Computed values

## CHC(O)CHC(O)O* + O* -> CC(O)CHC(O)O* + OH* on Pt (111)
harmonic transition-state theory on RPBE//rev-vdW-DF2 results
log10 of the forward rate constant in s⁻¹ (200 °C, per site at unit coverages): -1.0
log10 of the forward rate constant in s⁻¹ (300 °C, per site at unit coverages): 1.5
log10 of the forward rate constant in s⁻¹ (400 °C, per site at unit coverages): 3.2
log10 of the backward rate constant in s⁻¹ (300 °C, per site at unit coverages): 1.0

## bare Al(111), ordered monolayer of the alcohol C12H26O (R-OH → RO* + ½ H2, R = dodecyl), 4.15 molecules per nm², 2 per cell
rev-vdW-DF2 results
remark: not checked against measurements
work function of the uncoated surface: 4.23 eV

## Zr_Mo defect 2.4 Å beneath the Si-terminated hexagonal MoSi₂(101̄1) surface
rev-vdW-DF2 results
height of Zr above the clean surface's top atoms: -2.08 Å
displacement of Zr from the lattice site: 0.30 Å
distance from Zr to the nearest Si: 2.65 Å
distance from Zr to the nearest Mo: 3.00 Å
Bader charge of Zr: 1.23 e
largest displacement of a host atom: 0.93 Å

## clean TiN(100) surface after uptake of 16.8 S atoms/nm², reaction H2S(g) → S(surface) + H2(g), 0.71 nm² surface cell
RPBE//r2SCAN+rVV10 results
remark: not checked against measurements; a rebuilt layer, which a real surface needn't reach; the slab may be too thin
mean reaction energy (from zero up to this coverage): 0.38 eV

## bare Cu(111), C atom (in C2H6N; bonded to 3 H and N; one of 2 alike) of the adsorbed product of the step Ti(NMe2)4 → Ti(NMe2)3* + NMe2*, coverage 1.14 per nm²
PBEsol ΔSCF on r2SCAN+rVV10 geometries results
remark: not checked against measurements; the product may have lower forms
core-level C 1s binding-energy shift (relative to C bonded to 3 H and N in gaseous Ti(NMe2)4, a mean over 8 such atoms, after adding the adsorbate-free surface's work function): -0.79 eV

## bare monoclinic WO₃ (001) slab, band of the antisymmetric Hf-Cl stretch of Cl bonded to Hf (one mode per cell) at the reacting site after the step HfCl4 → HfCl3* + Cl*, cell area 1.1 nm²
DFT-PBEsol results
remark: the product may have lower forms
mean length of the stretching bonds: 2.295 Å

## AlHF₂ adspecies on the Al termination of NiAl(100)
optB88-vdW//rev-vdW-DF2 results
remark: the same calculation in rev-vdW-DF2 missed its lab check on binding energies
harmonic free energy of adsorption at 10 Pa (200 °C): -1.26 eV
harmonic free energy of adsorption at 10 Pa (300 °C): -1.00 eV
harmonic free energy of adsorption at 10 Pa (400 °C): -0.74 eV

## In-Ga-Zn oxide (amorphous, 3:1:1 metal atomic ratio), O atom (bonded to 2 In and 1 Ga; 3.87 Å from the defect) at interstitial H (charge -1; as a hydroxyl; nearest metals Ga at 2.5 Å, In at 2.6 Å, In at 2.6 Å, Ga at 2.6 Å and In at 3.1 Å)
DFT-r2SCAN results
remark: such values missed their lab check; a learned potential made the glass; metals trap two of the electrons, and in HSE06 such forms are almost never as stable as charge +1
quadrupole coupling C_Q of ¹⁷O: 5.35 MHz
field-gradient asymmetry η: 0.57

## α-cristobalite SiO₂(101) slab bearing 4.9 single silanols (≡Si-OH) per square nanometer of surface, band of the Hf-Cl stretch of Cl bonded to Hf (one mode per cell) at the reacting site after the step Zr-O-H* + HfCl4 → Zr-O-HfCl3* + HCl (earlier: ZrCl4 binds at O-H and loses Cl as HCl, then H2O replaces the grafted group's Cl with OH, releasing HCl (three times)), cell area 1.6 nm²
rev-vdW-DF2 results
remark: such values missed their lab check in r2SCAN+rVV10; the product may have lower forms; less sure, as it couples to atoms that were held
harmonic wavenumber: 319 cm-1

## indium zinc oxide (amorphous, 1 In per 2 Zn), O atom (bonded to 3 Zn; 3.12 Å from the defect) at interstitial H (charge -1; as H on metal; nearest metals Zn at 1.6 Å, Zn at 1.7 Å, Zn at 3.2 Å, Zn at 3.2 Å and Zn at 3.2 Å)
DFT-r2SCAN results
remark: not checked against measurements; a learned potential made the glass; usually not the lowest form at this charge; without the cell's charged background, about 0.2 eV higher per unit of positive charge; with the core hole its sign may differ
initial-state O 1s binding-energy shift (relative to its element's mean in the defect-free film): -0.51 eV
initial-state O 1s binding-energy shift (relative to the same atom without the defect): -0.08 eV

## (2×1)-reconstructed Ge(100) surface with each dimer atom capped by one H, Cl atom (in Cl2MoO2; bonded to Mo; one of 2 alike) of reacted MoO2Cl2 (inserted into a surface Ge-Ge bond), adsorption density 0.78 nm⁻²
r2SCAN ΔSCF on r2SCAN+rVV10 geometries results
remark: not checked against measurements; other products may be lower
initial-state part of the Cl 2p3/2 shift (relative to Cl bonded to Mo in gaseous MoO2Cl2): -1.64 eV

## reactant complex of the gas-phase abstraction Al(CH3CH(CH3)O)(CH3)2 + H → Al(CH3C(CH3)O)(CH3)2 + H2, total electron spin 1/2
ωB97M-V//ωB97X-D3(BJ) results
remark: not checked against measurements
enthalpy at 298 K relative to the separated reactants: -28.6 kJ/mol